{"formula": "perovskite SrTiO3 supercell of 4 formula units with 1 Sr removed and 2 H added interstitially", "case": "most stable ordering identified (Cm), optimized at zero stress", "xc": "GGA-PBEsol", "remark": "not checked against measurements", "calculated bandgap energy [eV]": 2.17}
{"formula": "wurtzite-type AlN with calcium substituted on 8.33% and germanium on 8.33% of the cation sites", "case": "stress-free, single Al40Ca4Ge4N48 special quasirandom structure, lowest-barrier path found without constraints for polarization reversal in 48 formula units", "xc": "HSE06 on r²SCAN+rVV10 geometries", "calculated bandgap energy (at the transition state) [eV]": 3.72}
{"formula": "antipolar orthorhombic (Pbca) ZrO2 co-doped with 3.12 cat.% Ga and 3.12 cat.% Ta", "case": "unstressed, disorder represented by a single Zr30GaTaO64 quasirandom cell", "xc": "r²SCAN+rVV10", "remark": "not checked against measurements", "calculated bandgap energy (counting any defect levels) [eV]": 4.06}
{"formula": "Ti-site co-substituted α-PbO2-type TiO2 (1 Be + 1 W, 8-f.u. cell)", "case": "most stable arrangement identified, P1 cell fully relaxed at 0 GPa", "xc": "HSE06 on r²SCAN+rVV10 geometries", "remark": "not checked against measurements; the α-PbO2-type cell is partly reconstructed; the α-PbO2-type cell's phonons weren't tested", "calculated bandgap energy [eV]": 3.79}
{"formula": "orthorhombic Pca2_1 HfO2 with Y and Ti on 12.5% and 6.25% of the cation sites and compensating V_O on 3.12% of the O sites", "case": "unstressed, disorder represented by a single Hf26Y4Ti2O62 quasirandom cell", "xc": "HSE", "remark": "not checked against measurements; the polar phase is strongly distorted", "calculated bandgap energy (counting any defect levels) [eV]": 4.69}
{"formula": "wurtzite GaN carrying Mg on the cation sublattice at 8.33% site occupancy and O on the anion sublattice at 8.33% site occupancy", "case": "unstressed, disorder represented by a single Ga44Mg4N44O4 quasirandom cell", "xc": "HSE", "remark": "this method missed its lab check", "calculated bandgap energy (counting any defect levels) [eV]": 3.14}
{"formula": "Y/Al co-doped SrTiO3 perovskite (4 Y replacing Sr and 4 Al replacing Ti per 8 f.u.)", "case": "one special quasirandom structure, stress-free, space group P1", "xc": "DD-PBE0 on r²SCAN+rVV10 geometries", "remark": "not checked against measurements", "calculated bandgap energy [eV]": 4.39}
{"formula": "Al0.67Sc0.33N (wurtzite, compensated vacancies, cation sites 4.17% vacant, N sites 4.17% vacant)", "case": "unstressed, disorder represented by a single Al30Sc16N46 quasirandom cell", "xc": "HSE06 on r²SCAN+rVV10 geometries", "remark": "this method missed its lab check", "calculated bandgap energy (counting any defect levels) [eV]": 2.76}
{"formula": "Ga,Sc-codoped t-Hf0.5Zr0.5O2 (P42/nmc) with 6.25% Ga and 6.25% Sc on the cation sublattice and 3.12% of O sites vacant for charge compensation", "case": "unstressed, disorder represented by a single Hf14Zr14Ga2Sc2O62 quasirandom cell", "xc": "HSE", "remark": "not checked against measurements", "calculated bandgap energy (counting any defect levels) [eV]": 5.67}
{"formula": "Y-doped tetragonal (P42/nmc) ZrO2 with Y on 6.25% of cation sites and compensating vacancies on 1.56% of O sites", "case": "unstressed, disorder represented by a single Zr30Y2O63 quasirandom cell", "xc": "r²SCAN", "remark": "not checked against measurements", "calculated bandgap energy (counting any defect levels) [eV]": 4.55}
{"formula": "layered hexagonal AlN alloyed with Sc (50% of the cation sublattice), flat layers imposed", "case": "in-plane lattice fixed to that of wurtzite (0001) at +2% biaxial strain, one Al24Sc24N48 special quasirandom structure", "xc": "r²SCAN", "remark": "the same calculation in HSE06 missed its lab check", "calculated bandgap energy (counting any defect levels) [eV]": 1.35}
{"formula": "Cr-doped tetragonal (P42/nmc) HfO2 with Cr on 18.8% of cation sites and compensating vacancies on 4.69% of O sites", "case": "unstressed, disorder represented by a single Hf26Cr6O61 quasirandom cell", "xc": "r²SCAN", "remark": "not checked against measurements; the tetragonal cell is distorted, and is tetragonal only on average", "calculated bandgap energy (counting any defect levels) [eV]": 1.94}
{"formula": "zinc-blende-type GaN alloyed with In at a cation fraction of 25%", "case": "unstressed, disorder represented by a single Ga36In12N48 quasirandom cell", "xc": "r²SCAN", "remark": "the same calculation in HSE06 missed its lab check", "calculated bandgap energy (counting any defect levels) [eV]": 1.36}
{"formula": "P-doped wurtzite AlN (4.17% anion substitution)", "case": "Al48P2N46 supercell, zero stress", "xc": "DFT-LDA", "remark": "the same calculation in HSE06 missed its lab check", "calculated bandgap energy (counting any defect levels) [eV]": 3.58}
{"formula": "wurtzite AlN with Fe on 16.7% of the cation sites", "case": "stress-free, one quasi-random Al40Fe8N48 cell", "xc": "DFT-LDA", "remark": "the same calculation in HSE06 missed its lab check; an electronic state is unsure", "calculated bandgap energy (counting any defect levels) [eV]": 0.00}
{"formula": "wurtzite-type AlN with lithium substituted on 16.7% and phosphorus on 16.7% of the cation sites", "case": "unstressed, disorder represented by a single Al32Li8P8N48 quasirandom cell", "xc": "HSE", "remark": "this method missed its lab check", "calculated bandgap energy (counting any defect levels) [eV]": 1.55}
{"formula": "rock salt-type GaN:Zn,Hf (12.5% Zn, 12.5% Hf, relative to all cations)", "case": "unstressed, disorder represented by a single Ga36Zn6Hf6N48 quasirandom cell", "xc": "HSE06 on r²SCAN+rVV10 geometries", "remark": "this method missed its lab check", "calculated bandgap energy (counting any defect levels) [eV]": 2.28}
{"formula": "ZB AlN:Mg,O (2.08% of cations replaced by Mg, 2.08% of anions by O)", "case": "unstressed, disorder represented by a single Al47MgN47O quasirandom cell", "xc": "HSE06 on r²SCAN+rVV10 geometries", "remark": "this method missed its lab check", "calculated bandgap energy (counting any defect levels) [eV]": 4.33}
{"formula": "germanium-doped ZrO2 in the polar Pca2_1 phase, Ge on 3.12% of cation sites", "case": "stress-free, single Zr31GeO64 special quasirandom structure, lowest-barrier path found without constraints for polarization reversal in 32 formula units", "xc": "HSE06 on r²SCAN+rVV10 geometries", "calculated bandgap energy (at the transition state) [eV]": 5.71}
{"formula": "S-doped wurtzite Zn0.67Mg0.33O (2.08% anion substitution)", "case": "unstressed, disorder represented by a single Zn32Mg16O47S quasirandom cell", "xc": "r²SCAN", "remark": "the same calculation in HSE06 missed its lab check", "calculated bandgap energy (counting any defect levels) [eV]": 2.02}
{"formula": "antipolar Pbca-Hf0.5Zr0.5O2 with 6.25% of the host cations replaced by yttrium and 1.56% of the oxygen sites left vacant to compensate", "case": "film constrained in plane to the (111) net of the polar phase, biaxially strained by +1%, own lowest-energy orientation, alloy modeled by one Hf15Zr15Y2O63 SQS", "xc": "HSE06 on r²SCAN+rVV10 geometries", "remark": "not checked against measurements", "calculated bandgap energy (counting any defect levels) [eV]": 5.10}
{"formula": "tetragonal (P42/nmc) Hf0.5Zr0.5O2 with Sr on 3.12% of the cation sites and compensating vacancies on 1.56% of the O sites", "case": "clamped to the polar phase's (111) plane at -2% biaxial strain, in its own lowest orientation, one quasi-random Zr16Hf15SrO63 cell", "xc": "HSE06 on r²SCAN+rVV10 geometries", "remark": "not checked against measurements; the tetragonal cell is distorted, and is tetragonal only on average", "calculated bandgap energy (counting any defect levels) [eV]": 5.46}
{"formula": "van der Waals heterostructure of monolayer SnSe2 on polar monolayer In2S3 (α-In2Se3 structure)", "case": "1×1/1×1 stacking, polar layer strained to match, polarization pointing toward SnSe2 on its tetrahedral side", "xc": "rev-vdW-DF2 with spin-orbit coupling", "remark": "not checked against measurements", "calculated bandgap energy [eV]": 0.28}
{"formula": "layered hexagonal Al0.75Sc0.25N alloyed with Ga (8.33% of the cation sublattice), flat layers imposed", "case": "in-plane lattice fixed to that of wurtzite (0001) at -2% biaxial strain, one Al32Sc12Ga4N48 special quasirandom structure", "xc": "r²SCAN", "remark": "the same calculation in HSE06 missed its lab check", "calculated bandgap energy (counting any defect levels) [eV]": 2.30}
{"formula": "Zr-doped anatase TiO2 (2 Zr replacing Ti per 8 f.u.)", "case": "space group P-1, single quasi-random configuration, relaxed stress-free cell", "xc": "GGA-PBEsol", "remark": "not checked against measurements", "calculated bandgap energy [eV]": 2.20}
{"formula": "m-HfO2 (space group P21/c) with substitutional Al at 12.5% and Ce at 6.25% of cation sites plus charge-compensating vacancies at 3.12% of O sites", "case": "unstressed, disorder represented by a single Hf26Al4Ce2O62 quasirandom cell", "xc": "DFT-LDA", "remark": "not checked against measurements", "calculated bandgap energy (counting any defect levels) [eV]": 1.81}
{"formula": "polar orthorhombic (Pca21) HfO2 with Sn on 18.8% of the cation sites", "case": "stress-free, one quasi-random Hf26Sn6O64 cell, uniform polarization reversal through the tetragonal structure", "xc": "HSE06 on r²SCAN+rVV10 geometries", "remark": "the tetragonal structure is distorted", "calculated bandgap energy (at the transition state) [eV]": 5.41}
{"formula": "Sr-doped tetragonal (P42/nmc) Hf0.75Zr0.25O2 with Sr on 3.12% of cation sites and compensating vacancies on 1.56% of O sites", "case": "unstressed, disorder represented by a single Hf23Zr8SrO63 quasirandom cell", "xc": "r²SCAN", "remark": "not checked against measurements; the tetragonal cell is distorted, and is tetragonal only on average", "calculated bandgap energy (counting any defect levels) [eV]": 4.47}
{"formula": "polar orthorhombic (Pca21) HfO2 with Sc on 12.5% of the cation sites and compensating vacancies on 3.12% of the O sites", "case": "stress-free, one quasi-random Hf28Sc4O62 cell", "xc": "HSE", "remark": "not checked against measurements", "calculated bandgap energy (counting any defect levels) [eV]": 5.45}
{"formula": "anion-substituted wurtzite AlN with 2.08 C and 2.08 O atoms per 100 anion sites", "case": "Al48CN46O supercell, zero stress", "xc": "HSE", "remark": "this method missed its lab check", "calculated bandgap energy (counting any defect levels) [eV]": 5.06}
{"formula": "wurtzite-type GaN with zinc substituted on 33.3% and niobium on 16.7% of the cation sites", "case": "zero stress, single Ga24Zn16Nb8N48 SQS, homogeneous polarization switching via the nonpolar h-BN-like phase", "xc": "HSE06 on r²SCAN+rVV10 geometries", "calculated bandgap energy (at the transition state) [eV]": 2.32}
{"formula": "wurtzite-type ZnO with sodium substituted on 16.7% and gallium on 16.7% of the cation sites", "case": "unstressed, disorder represented by a single Zn32Na8Ga8O48 quasirandom cell", "xc": "HSE", "remark": "this method missed its lab check", "calculated bandgap energy (counting any defect levels) [eV]": 1.86}